Computed values

Task: estimate the LAK on r2SCAN geometries result for a Zn atom (with a share of the trapped electrons; neighbours O at 1.97, 2.04 and 2.12 Å; nearest metal Ga at 2.55 Å; 1.8 Å from the defect) at an O vacancy (charge 0; the missing O was bonded to 2 Ga and 2 Zn; nearest metals Ga at 1.5 Å, Zn at 1.8 Å, Zn at 1.9 Å, Ga at 2.4 Å and Zn at 3.5 Å) in amorphous InGaZnO4 (cooled at 3 K/ps) (remark: such values missed their lab check; a learned potential made the glass).
Answer: QCC C_Q for Zn-67 21.6 MHz and electric field gradient asymmetry parameter 0.62